| crystal | case | method | remark | result |
|---|---|---|---|---|
| bare Cu(110) | etch step CH3F(g) → CH3 (on 2 Cu) + F (on 2 Cu) (CH3F breaking its C-F bond), 1.08 nm² cell | r2SCAN+rVV10 | - | zero-point correction to the adsorption energy before reaction 0.03 eV; ΔE_ZPE for the reaction, from isolated reactants to product -0.08 eV |
| bare Ti(0001) facet | reaction WF6 → WF5* + F* (dissociative adsorption), cell cross-section 1.19 nm² parallel to the surface | r2SCAN+rVV10 | may bind too weakly, as it quenches the slab's magnetism in r2SCAN+rVV10; r2SCAN+rVV10's magnetism here may be an artefact | zero-point energy correction to the adsorption energy before reaction -0.04 eV |
| adsorbate-free TiN(100) | reaction Si(OEt)4 → Si(OEt)3* + OEt* (dissociative adsorption), cell cross-section 1.16 nm² parallel to the surface | r2SCAN+rVV10 | - | zero-point energy correction to the adsorption energy before reaction 0.01 eV; change in zero-point energy from the separated reactants to the product -0.03 eV |
| diamond(100)-(2×1), with one H on each dimer atom | etch step (*C)2(*CH)CH + H2O(g) → (*C)2CH(OH) + *CH2 (H2O breaking the C-C dimer bond), computational cell spanning 1.01 nm² in the surface plane | r2SCAN+rVV10 | - | ZPE correction to the reactant adsorption energy 0.02 eV; ΔZPE_rxn (separated reactants → product) 0.21 eV |